Crystal, System, Theory, Remark, Result
bare Ru(0001), "ordered monolayer of the sulfonic acid C18H38O3S (R-SO3H → RSO3* + ½ H2, R = octadecyl)", r²SCAN+rVV10 on rev-vdW-DF2 geometries, this kind of calculation missed its lab check, "surface coverage that minimizes the energy per molecule (out of 3.17, 3.97 and 4.54) 4.54 molecules/nm²"
"4H-SiC(0001), with one OH on each top Si atom", "ordered monolayer of the silanetriol C8H20O3Si (O-H* + R-Si(OH)3 → O-Si(OH)2R* + H2O, R = octyl)", r²SCAN+rVV10 on rev-vdW-DF2 geometries, this kind of calculation missed its lab check; on the hexagonally stacked one of this polytype's two terraces; the silanes aren't cross-linked, "surface coverage that minimizes the energy per molecule (out of 3.49, 4.07 and 4.88) 4.07 molecules/nm²"
pristine (111) facet of Cu, "ordered monolayer of the phosphonic acid C6H7O3P (R-PO(OH)2 → RPO3* + H2, R = phenyl)", r²SCAN+rVV10 on rev-vdW-DF2 geometries, "this kind of calculation missed its lab check; at one density or more, includes a rearrangement of the surface; at one density or more, without spin, though the layer may be magnetic", "surface coverage that minimizes the energy per molecule (out of 3.64, 4.55 and 5.21) 4.55 molecules/nm²"
clean Cu2O(111) surface, "ordered monolayer of the phosphonic acid C12H24F3O3P (R-PO(OH)2 → RPO3H* + H*, R = 12,12,12-trifluorododecyl, H* on a surface anion)", BEEF-vdW on rev-vdW-DF2 geometries, "this kind of calculation missed its lab check; a non-stoichiometric surface may be more stable; at one density or more, includes a rearrangement of the surface; at one density or more, a proton has passed between the heads, so the equation gives their average form", grafting density that minimizes the energy per molecule (candidates 2.15 and 3.23) 3.23 molecules/nm²
"TiO2 (anatase, (101) surface, no adsorbates)", "ordered monolayer of the carboxylic acid C19H38O2 (R-COOH → RCOO* + H*, R = octadecyl, H* on a surface anion)", rev-vdW-DF2, this kind of calculation missed its lab check, "surface coverage that minimizes the energy per molecule (out of 2.58, 3.45 and 5.17) 3.45 molecules/nm²"
bare α-Al2O3(0001) slab, "ordered monolayer of the thiol C12H10S (R-SH → RS* + H*, R = biphenyl-4-yl, H* on a surface anion)", rev-vdW-DF2, this kind of calculation missed its lab check, "surface coverage that minimizes the energy per molecule (out of 2.56, 3.41 and 5.11) 3.41 molecules/nm²"
pristine (110) facet of Mo, "ordered monolayer of the alkyne C12H5F17 (R-C≡CH → RCC* + ½ H2, R = 1H,1H,2H,2H-perfluorodecyl)", rev-vdW-DF2, this kind of calculation missed its lab check, "surface coverage that minimizes the energy per molecule (out of 2.38, 2.86 and 3.58) 3.58 molecules/nm²"
pristine (110) facet of Ta, "ordered monolayer of the carboxylic acid C9H18O2 (R-COOH → RCOO* + ½ H2, R = octyl)", r²SCAN+rVV10 on rev-vdW-DF2 geometries, "this kind of calculation missed its lab check; at one density or more, a carboxylate has bent over, and binds through its carbon too", "surface coverage that minimizes the energy per molecule (out of 3.72, 4.35 and 5.21) 3.72 molecules/nm²"
clean monoclinic HfO2(001), "ordered monolayer of the thiol C12H10S (R-SH → RS* + H*, R = biphenyl-4-yl, H* on a surface anion)", r²SCAN+rVV10 on rev-vdW-DF2 geometries, "this kind of calculation missed its lab check; at one density or more, includes a rearrangement of the surface", grafting density that minimizes the energy per molecule (candidates 2.53 and 3.79) 2.53 molecules/nm²
clean monoclinic ZrO2(-111), "ordered monolayer of the thiol C10H5F17S (R-SH → RS* + H*, R = 1H,1H,2H,2H-perfluorodecyl, H* on a surface anion)", BEEF-vdW on rev-vdW-DF2 geometries, "this kind of calculation missed its lab check; at one density or more, protons moved, so the layer isn't quite the equation's product", grafting density that minimizes the energy per molecule (candidates 2.25 and 3.38) 2.25 molecules/nm²
bare W(110), "ordered monolayer of the phosphonic acid C8H19O3P (R-PO(OH)2 → RPO3* + H2, R = octyl)", optB88-vdW on rev-vdW-DF2 geometries, this kind of calculation missed its lab check, "surface coverage that minimizes the energy per molecule (out of 3.54, 4.04 and 4.72) 4.72 molecules/nm²"
bare Ir(111), "ordered monolayer of the thiol C12H26S (R-SH → RS* + ½ H2, R = dodecyl)", optB88-vdW on rev-vdW-DF2 geometries, this kind of calculation missed its lab check, "surface coverage that minimizes the energy per molecule (out of 3.93, 4.49 and 5.24) 3.93 molecules/nm²"
bare Au(111), "ordered monolayer of the thiol C18H38S (R-SH → RS* + ½ H2, R = octadecyl)", BEEF-vdW on rev-vdW-DF2 geometries, this kind of calculation missed its lab check; without the metal adatoms that real thiolates bind; without the herringbone reconstruction, "surface coverage that minimizes the energy per molecule (out of 3.92, 4.58 and 5.49) 4.58 molecules/nm²"
clean TiN(100) surface, "ordered monolayer of the carboxylic acid C13H10O2 (R-COOH → RCOO* + ½ H2, R = biphenyl-4-yl)", r²SCAN+rVV10 on rev-vdW-DF2 geometries, this kind of calculation missed its lab check, "surface coverage that minimizes the energy per molecule (out of 3.2, 3.74 and 4.48) 4.48 molecules/nm²"
clean GaN(10-10) surface, "ordered monolayer of the thiol C18H38S (R-SH → RS* + H*, R = octadecyl, H* on a surface anion)", r²SCAN+rVV10 on rev-vdW-DF2 geometries, this kind of calculation missed its lab check, "surface coverage that minimizes the energy per molecule (out of 2.43, 3.04 and 4.06) 4.06 molecules/nm²"
α-quartz SiO2(0001) with 9.7 geminal silanols per nm², "ordered monolayer of the silanetriol C12H12O3Si (O-H* + R-Si(OH)3 → O-Si(OH)2R* + H2O, R = biphenyl-4-yl)", rev-vdW-DF2, "this kind of calculation missed its lab check; the silanes aren't cross-linked; at one density or more, includes a rearrangement of the surface", grafting density that minimizes the energy per molecule (candidates 3.25 and 4.87) 3.25 molecules/nm²
pristine (0001) facet of Co, "ordered monolayer of the phosphonic acid C6H7O3P (R-PO(OH)2 → RPO3* + H2, R = phenyl)", rev-vdW-DF2, this kind of calculation missed its lab check, "surface coverage that minimizes the energy per molecule (out of 3.17, 3.81 and 4.76) 4.76 molecules/nm²"
clean monoclinic WO3(001), "ordered monolayer of the alcohol C8H18O (R-OH → RO* + H*, R = octyl, H* on a surface anion)", optB88-vdW on rev-vdW-DF2 geometries, "this kind of calculation missed its lab check; at one density or more, protons moved, so the layer isn't quite the equation's product", grafting density that minimizes the energy per molecule (candidates 1.84 and 3.69) 3.69 molecules/nm²